[revPBE] Al1 In3 S6 in R3 (remark: doubtful: it includes the strain energy of another functional's geometry): Al₂S₃–In₂S₃ mixing energy (R3̄c endmembers as reference) = 15.95 meV atom⁻¹